{"formula": "Ru(0001) clean surface", "case": "reaction TiCl3* → TiCl2* + Cl* (further dissociation; following TiCl4 → TiCl3* + Cl*; the grafted Ti is bonded to three Ru of the surface), 1.01 nm² cell", "xc": "RPBE//r2SCAN+rVV10", "remark": "not checked against measurements", "E_rxn [eV]": -0.10, "ΔEr to the product at the lowest-energy site found [eV]": -0.21}
{"formula": "Br-doped SnO₂ (P42/mnm, 2.08% of O sites substituted, 1.1×10²¹ cm⁻³)", "case": "periodic array of neutral dopants, at the undoped r2SCAN lattice, site symmetry m, no spin-orbit coupling", "xc": "TASK on r2SCAN geometries", "remark": "the same calculation in HSE06 missed its lab check; another form is close in energy, and other methods may prefer it", "calculated electron-induced band gap change in the pristine host (jellium model, equal carrier density) [eV]": -0.021, "upward shift of the absorption onset energy (pristine host, same electron density, uniform neutralising background) [eV]": 1.390, "optical effective mass of the undoped host with the same number of electrons added in a jellium background [m₀]": 0.412, "unscreened plasma frequency of the undoped host with the same number of electrons in a jellium background [eV]": 1.96}
{"formula": "TiN", "sg": "Fm3̄m", "case": "Ru diffusion via vacancies, on N's site, paired with a vacancy of N, rich limits set by the pure elements or spontaneous vacancies, ignoring other compounds", "xc": "RPBE on r2SCAN geometries", "remark": "the same calculation in r2SCAN missed its lab check; diffusion in real samples may be far faster", "diffusion activation energy at the equilibrium vacancy concentration under Ti-rich conditions [eV]": 2.32, "diffusion activation energy at the equilibrium vacancy concentration under N-rich conditions [eV]": 4.09}
{"formula": "amorphous multicomponent oxide with In, Ga and Zn cations in a mole ratio of 2:3:1", "case": "O atom (bonded to 1 In and 2 Ga; 2.69 Å from the defect) at an O vacancy holding two H (charge 0; as two H on metals; the missing O was bonded to 2 In, 1 Ga and 1 Zn; nearest metals In at 1.8 Å, Ga at 2.1 Å, Zn at 2.4 Å, In at 2.4 Å and In at 3.4 Å)", "xc": "LAK on r2SCAN geometries", "remark": "such values missed their lab check; a learned potential made the glass", "C_Q(¹⁷O) [MHz]": 4.58}
{"formula": "gas-phase dissociative electron attachment e⁻ + i-C3F7OCH3 → CH3OCFCF3 + CF3⁻", "case": "parent molecule: heptafluoroisopropyl methyl ether", "xc": "PBE0-D3(BJ)//ωB97X-D3(BJ)", "remark": "not checked against measurements", "thermodynamic threshold energy at 0 K [eV]": 1.98}
{"formula": "amorphous multicomponent oxide with In, Ga and Zn cations in a mole ratio of 4:2:3", "case": "O atom (bonded to 2 In and 1 Ga; 3.76 Å from the defect) at an O vacancy (charge 0; the missing O was bonded to 1 In, 1 Ga and 1 Zn; nearest metals Ga at 1.5 Å, In at 1.7 Å, Zn at 2.3 Å, In at 3.2 Å and Zn at 3.4 Å)", "xc": "DFT-r2SCAN", "remark": "such values missed their lab check; a learned potential made the glass", "C_Q(¹⁷O) [MHz]": 4.16, "asymmetry parameter of the nuclear quadrupole interaction": 0.81}
{"formula": "polar o-phase (Pca21) Hf₀.₅Zr₀.₅O₂ (001) film with 6 layers of metal ions and vacuum on both sides", "case": "polar axis c, Hf and Zr in alternate planes, with 2 HF taken up on each face per 26 Å² cell, faces named by its polarization as cut", "xc": "HSE06 on r2SCAN+rVV10 geometries", "remark": "not checked against measurements; the film left that phase as it relaxed, and what it became depends on the search; sensitive to the arrangement of H; the k-mesh can miss a band edge", "ionization energy at the positive polar face [eV]": 7.30, "ionization energy of the negative polar surface [eV]": 7.30, "Eea (positively polarised face) [eV]": 1.68, "P− surface electron affinity [eV]": 1.68, "calculated electronic band gap (counting any surface states) [eV]": 5.62}
{"formula": "substitutional Al on Si sites at the (131) twin boundary of C54-TiSi₂", "case": "one solute atom per 0.73 nm², with a the shortest axis and c the longest", "xc": "RPBE", "remark": "not checked against measurements", "E_seg at the most stable segregation site, relative to a substitutional site in bulk TiSi₂ (negative if bound) [eV]": -0.21}
{"formula": "gaseous Ir(MeCp)(C2H4)2", "case": "name: bis(ethylene)(methylcyclopentadienyl)iridium", "xc": "ωB97X-D3(BJ)", "E_ZPE [eV]": 6.089}
{"formula": "AlAs", "sg": "F4̄3m", "case": "pure-edge Lomer dislocation with b = a/2⟨110⟩, Burgers vector 1/2⟨110⟩, line along ⟨110⟩, glide plane (001), core structure: 5/7 ring, dipole array with cores 20 Å apart", "xc": "dielectric-dependent r2SCAN hybrid on r2SCAN geometries", "remark": "not checked against measurements; the crystal between the cell's cores is strongly sheared", "E/L (core + elastic), Al/As core average [eV/Å]": 1.168}
{"formula": "CH₃NC(CH₃)NC/NiAl(110) with mixed Al/Ni termination", "xc": "r2SCAN+rVV10//rev-vdW-DF2", "remark": "the same calculation in rev-vdW-DF2 missed its lab check", "formation energy (gas-phase references: CH₄, NH₃, H₂) [eV]": 5.48}
{"formula": "diamond cubic Si", "sg": "Fd-3m", "case": "interstitial C, charge +1, spin 1/2, about C2v symmetry, nucleus: Si with 4 Si at 2.35 to 2.36 Å, 7.02 Å from the atom with the most spin, mean of 4 alike", "xc": "DD-PBE0 on HSE06 geometries", "site spin magnetisation (Voronoi-cell integration) [electrons]": 0.007}
{"formula": "AuAl", "sg": "P2₁/m", "case": "interstitial C atom, cell with β = 92°", "xc": "RPBE + defect scattering theory", "remark": "not checked against measurements; may depend on the cell's size", "orientationally averaged specific residual resistivity (dilute limit) [μΩ cm per at.%]": 23.9}
{"formula": "Σ5 (310)[001] symmetric tilt grain boundary in CsCl-type RuAl", "xc": "DFT-PBEsol", "remark": "not checked against measurements", "grain-boundary energy, γGB [J m⁻²]": 1.480}
{"formula": "Re at the Σ7 [1̄11] symmetric tilt boundary with a (321) boundary plane in bcc Mo", "case": "one solute atom per 0.93 nm²", "xc": "RPBE", "remark": "only its sign in r2SCAN was checked against measurements", "solute-induced change in the work of separation per solute atom in the Rice-Wang model, solute staying where cleavage leaves it (negative = embrittling) [eV]": 0.35}
{"formula": "AlF₂I/IrAl(110) with mixed Al/Ir termination", "xc": "optB88-vdW//rev-vdW-DF2", "remark": "the same calculation in rev-vdW-DF2 missed its lab check; a pose with a barely broken bond is lower; some starts fell apart, so it may be short-lived", "ΔE_ads (negative for stable adsorption) [eV]": -2.63, "formation energy referenced to solid Al and gas-phase HF, HI and H₂ [eV]": -6.32}
{"formula": "ZrO₂:Ce (Pca2₁, Ce on 6.25% of cation sites)", "case": "(111) film at +3% biaxial strain, one quasi-random Zr30Ce2O64 cell, uniform polarization reversal with the polar and spacer layers swapping roles", "xc": "r2SCAN+rVV10", "remark": "not checked against measurements", "switching barrier Eb [meV per formula unit]": 8.6, "E_reversed − E_initial (dopants fixed in place) [meV per formula unit]": 0.0, "switched charge density along c divided by two (Ps) [μC/cm²]": 39.9, "Ps along the film normal [μC/cm²]": 22.4}
{"formula": "Ir", "sg": "Fm3̄m", "case": "in compression along [110], other stresses relaxed", "xc": "DFT-r2SCAN", "remark": "past the first instability in r2SCAN", "lateral strain ε_lat parallel to [001] at 19% axial shortening [%]": 19.9, "lateral strain ε_lat parallel to [001] at 20% axial shortening [%]": 22.1, "lateral strain ε_lat parallel to [001] at 22% axial shortening [%]": 26.1}
{"formula": "NbC", "sg": "Fm3̄m", "case": "Cu atom occupying a C lattice site, rich limits set by the pure elements or spontaneous vacancies, ignoring other compounds", "xc": "optB86b-vdW on r2SCAN geometries", "remark": "not checked against measurements", "solution energy of Cu under Nb-rich conditions, relative to bulk Cu [eV]": 2.33, "solution energy of Cu under C-rich conditions, relative to bulk Cu [eV]": 2.46}
{"formula": "amorphous La2O3 on amorphous SiO2", "case": "O atom (bonded to 1 Si at 1.57 Å and 1 La at 2.34 Å with an angle of 120°; 1.3 Å into the amorphous SiO2 from the interface) in a stack", "xc": "PBEsol ΔSCF on HSE06 geometries", "remark": "atoms' shifts narrowly missed their lab check; one small model of the interface; includes this model's interface dipole", "O 1s BE shift (reference: mean peak position inside the amorphous La₂O₃ film) [eV]": 0.72, "initial-state shift ΔEB of the O 1s level relative to its mean in the interior of the amorphous La₂O₃ [eV]": -0.49, "core-hole screening contribution to the O 1s shift with respect to the average line in the interior of the amorphous La₂O₃ [eV]": 1.21}
{"formula": "bare Cu(111) surface", "case": "tetrakis(ethylmethylamido)hafnium adsorbed on a full inhibitor layer of pyridine (bound by pyridine → C5H4N* + ½ H2; 4.7 per nm²), 1.48 nm² cell, gas at 10 Pa", "xc": "transition-state theory on rev-vdW-DF2//r2SCAN+rVV10", "remark": "not checked against measurements; with estimated vibrations", "base-10 logarithm of the equilibrium fractional coverage of the intact adsorbate at 250 °C, without reactions": -11.3}
{"formula": "F on O's site in amorphous In-Ga-Zn oxide (In:Ga:Zn = 1:1:4)", "case": "at an O site originally bonded to Zn at 1.87 Å, Zn at 1.92 Å, Zn at 1.93 Å, In at 2.24 Å", "xc": "DFT-HSE06", "remark": "a learned potential made the glass; not checked against measurements; one site in one model", "(+1/-1) transition level below the conduction band [eV]": -0.51}
{"formula": "pristine (0001) facet of α-phase Al₂O₃", "case": "F atom (bonded to C, and to Al of the surface) of intact adsorbed octafluorocyclobutane, coverage 0.73 per nm²", "xc": "r2SCAN on r2SCAN+rVV10 geometries", "remark": "less sure, as electrons probably drifted into a level that the hole pulls down", "q_Bader(F) with the core hole (hole charge included) [e]": 0.01, "adsorbate's uptake of Bader electrons in response to core ionisation (overstates the charge transfer)": 0.11}
{"formula": "surface-hydroxylated m-HfO₂(1̄11) (2.3 OH_t and 2.3 OH_br per nm²)", "case": "surface O atom (bonded to 2 H and Hf; donating an H bond to Cl; 0.2 Å above the adsorbate-free surface's top heavy atom) beside intact adsorbed TiCl4, coverage 0.76 per nm²", "xc": "PBEsol ΔSCF on r2SCAN+rVV10 geometries", "remark": "its lab check passed, but had no case like this; a bond of the surface opens", "EB(O 1s) (adsorbate-free surface E_vac = 0, calibrated to one experimental line) [eV]": 539.23, "ΔEB(O 1s) relative to the substrate line [eV]": 3.89}